Simulation summary

trigonal HfZrSn2Se8 (hafnium zirconium tin selenide) (space group P3m1), substitutional Sb impurity at the Se site (site 7 of 8), 1-in-32 replacement by rVV10 (remark: doubtful) => total spin magnetic moment of the cell 0.905 Bohr magnetons, highest spin moment of any atom 0.208 Bohr magnetons
Zr2Ti2As4Te3Se (space group C2) by PET-OMAD-S (machine-learned potential) => V/N 21 Å³/atom
CrSeI (space group P21/m), sheet, 2 layers by r2SCAN+rVV10 => cleavage energy 0.3 J/m^2
βII-Li2MnSiO4, neutral O vacancy (site 3 of 3), supercell size: 32 atoms by HSE06 (remark: doubtful: a label or description may not fit the structure that was computed) => average outward displacement of the defect's nearest neighbors -0.129 angstrom
rhombohedral Mg6Ga5N (magnesium gallium nitride) (space group R-3c), neutral Ga on the Mg site, 24-atom supercell, referenced to the pure elements by PET-MAD-S 1.6 (machine-learned potential) => defect formation enthalpy ΔHf 1.1 eV
In3Al2P5 (space group C2/m) by r2SCAN => lowest zone-centre optic mode frequency (negative when imaginary) 67.54 cm⁻¹
rhombohedral BaSrF2 (barium strontium fluoride) (space group R-3m), (11-20) facet, film thickness 4.4 Å by PET-MAD-S 1.6 (machine-learned potential) => E_surf 0.4 J/m^2
monoclinic TlIn5S6 (thallium indium sulfide) (space group P2_1/m) by HSE06 => theoretical widest DOS gap near the Fermi level EF 1.830 eV, theoretical E_gap (HOMO-LUMO) 1.830 eV
tetragonal intermetallic La2Cu3Ga4Al (space group P-4m2), neutral Ga vacancy (site 2 of 3), supercell size: 30 atoms by MVS => N(E) within ~0.4 eV of EF 0.473 states/eV per atom
YB6 (space group Pm-3m), Re substituting for Y, 1 in 8 by r2SCAN => ΔE_sub 6.4 eV
orthorhombic Mg2PdO4 (magnesium palladium oxide) (space group Imma), substitutional Li impurity at the Mg site (6-fold site), 1-in-16 replacement by r2SCAN => total spin magnetic moment of the cell 1 Bohr magnetons, highest spin moment of any atom 0.116 Bohr magnetons
Ta2VIr3Rh3Co3 (space group P-1) by r2SCAN => compression modulus 298 GPa
monoclinic intermetallic Ir7Rh3 (space group C2/m) by PBEsol => lowest zone-centre optic mode frequency (negative when imaginary) 117.3 cm⁻¹
In3GaTe2Se2 (space group Pm) by HSE12 (remark: doubtful: the result may owe much to the strain of another method's geometry) => theoretical bandgap energy 1.3 eV
monoclinic Na5PuO6 (sodium plutonium oxide) (space group C2/m) by HSE06 => theoretical widest DOS gap near the Fermi level EF 3.442 eV, theoretical E_gap (HOMO-LUMO) 3.442 eV, highest spin moment of any atom 1.312 Bohr magnetons
monoclinic InGaAlN3 (indium gallium aluminum nitride) (space group Cc), substitutional Zn impurity at the In site, 1-in-6 replacement by PET-OMat-S (machine-learned potential) => ΔE_sub 0.5 eV
tetragonal intermetallic CoCuSn4 (101) surface (space group P4/mmm), film thickness 3.6 Å by HSE12s => net magnetic moment μ 0.3 Bohr magnetons per atom
FeB4 (space group Pnnm), Cr substituting for Fe, 1 in 8 by PBEsol => N(E) within ~0.4 eV of EF 0.350 states/eV per atom
orthorhombic Ca8BiSbTe4Br2 (space group C222) by HSE06 => hole effective mass (harmonic mean over directions) 0.336 m0, median optical transition energy E_med 5.134 eV
hexagonal MoN (molybdenum nitride) (space group P6_3/mmc), substitutional Ga impurity at the Mo site (site 1 of 2), 1-in-16 replacement by r2SCAN => N(E) within ~0.4 eV of EF 0.368 states/eV per atom
tetragonal intermetallic Pd9AgSn2 (space group P4/mmm), neutral Sn vacancy, supercell size: 24 atoms by r2SCAN => N(E) within ~0.4 eV of EF 0.845 states/eV per atom
Sb4Te3 (space group R-3m), S substituting for Te (3-fold site), 16.7% S by HSE06 => theoretical E_gap (HOMO-LUMO) 0.085 eV
orthorhombic TlO4Cl (100) surface, film thickness 9.3 Å by r2SCAN => ionisation energy 7.4 eV
rhombohedral Fe2Sb3 (iron antimonide) (space group R-3c), (10-11) facet, film thickness 7.8 Å by r2SCAN => net magnetic moment μ 0.8 Bohr magnetons per atom